Calculated properties

Crystal  Symmetry  System  Method  Remark  Result
Mo2C (dimolybdenum carbide)  Pbcn  vacancy-mediated migration of K, on Mo's site, paired with a vacancy of Mo, axes a < c < b, rich limits set by the pure elements or spontaneous vacancies, ignoring other compounds  PBEsol on r²SCAN geometries  the same calculation in r2SCAN missed its lab check; diffusion in real samples may be far faster  Mo-rich activation energy for diffusion via equilibrium vacancies 5.21 eV; C-rich activation energy for diffusion via equilibrium vacancies 4.91 eV
A-type lanthanum oxide  -  Fe(La), net spin 6 μB at charge +1 and 5 μB at charge 0  HISS  the host itself traps this carrier about as well; this method missed its lab check  ε(+/0) − Ev 1.25 eV; Ec − ε(+/0) 4.65 eV
wurtzite aluminum nitride  -  Sr(Al), charge 0, spin 1/2, about Cs symmetry, nucleus: Sr with 5 N at 2.28 to 2.95 Å, part of the defect, 2.28 Å from the atom with the most spin  r²SCAN on HSE06 geometries  -  electric quadrupole coupling constant of strontium-87 63.9 MHz; ∫(ρ↑ − ρ↓) dV over the atom's Voronoi cell 0.054 electrons
α-alumina  R-3c  Au(Al), charge +1, spin 1/2, about C1 symmetry  PBEsol on HSE06 geometries  -  net unpaired spin on all aluminum atoms combined 0.00 electrons; net unpaired spin on all gold atoms combined 0.39 electrons; net unpaired spin on all oxygen atoms combined 0.61 electrons
InGaZnO4 (IGZO)  P2/m  nearest-neighbor V(Zn)–Sn(In) pair, with its cations ordered, on the In site with 6 O neighbours at a mean 2.19 Å, net spin 1 μB at charge 0 and 0 μB at charge -1  DD-r²SCAN  one charge is never the lowest (negative U); such values missed their lab check  reorganization energy in charge state 0, from the optimized geometry of charge state -1 1.14 eV; electron–phonon coupling strength (Huang–Rhys factor) in charge state 0, from the geometry of charge state -1 44; effective phonon energy ħΩ in charge state 0, along the 0/-1 configuration coordinate 22 meV; reorganization energy in charge state -1, from the optimized geometry of charge state 0 1.55 eV; electron–phonon coupling strength (Huang–Rhys factor) in charge state -1, from the geometry of charge state 0 45; effective phonon energy ħΩ in charge state -1, along the 0/-1 configuration coordinate 31 meV
Cu(111) (clean surface)  -  O atom (bonded to C, and to Cu of the surface; accepting an H bond from O) of intact adsorbed 2,2,6,6-tetramethyl-3,5-heptanedione (enol), coverage 0.67 per nm²  r²SCAN ΔSCF on r²SCAN+rVV10 geometries  its lab check passed, but had no case like this  O 1s core-level binding energy relative to EF (calibrated against one experimental peak) 531.35 eV
ZrO2 (polar orthorhombic, No. 29) doped with Sr and Ta on 6.25% and 12.5% of the cation sites respectively  -  stress-free, one quasi-random Zr26Ta4Sr2O64 cell, single domain, axis 1 the long one and 3 along the polarization as counted from fluorite  r²SCAN+rVV10  -  clamped-ion piezoelectric constant e33 0.61 C/m2; internal-strain contribution to the piezoelectric constant e33 -2.01 C/m2; C33 at fixed internal atomic coordinates 428 GPa
unsupported (010) nanosheet comprising 6 cationic layers of orthorhombic Pbcn-HfO2  -  indexed on a 4.9 × 5.7 × 5.2 Å cell, with 2 H2O taken up on each face per 25 Å² cell  PBEsol on r²SCAN+rVV10 geometries  the same calculation in r2SCAN+rVV10 missed its lab check; it may have no barrier to the lower form; only metastable  E_surf (mean of both faces, relative to the crystal and free H2O at 0 K) -0.22 J/m^2; integral adsorption energy per H2O, starting from the uncovered film (negative for exothermic uptake) -1.304 eV